First-principles data

We ran rev-vdW-DF2//r2SCAN+rVV10 on the reaction Ru(tmm)(CO)3 → Ru(tmm)(CO)2* + CO (Ru(tmm)(CO)3 = tricarbonyl(trimethylenemethane)ruthenium) at a full inhibitor layer of butyltrihydroxysilane (bound by Si(nBu)(OH)3 + H* → SiC4H11O2* + H2O; 2.8 per nm²), less one molecule per cell, on amorphous SiO2 with 4.1 OH/nm² (supercell area of 1.45 nm²) (remark: not checked against measurements; one patch of a glass that a learned potential made; the slab has a lower form) and found that its ETS relative to the separated reactants is 1.28 eV, its activation barrier from the adsorbed state is 1.83 eV, its transition-state energy difference between the inhibited and uninhibited surfaces (inhibited − uninhibited, each at its best site) is 0.19 eV, its ΔEr for forming the adsorbed products from the non-interacting reactants is 1.20 eV and its net reaction energy with reactants and products at infinite separation is 1.34 eV.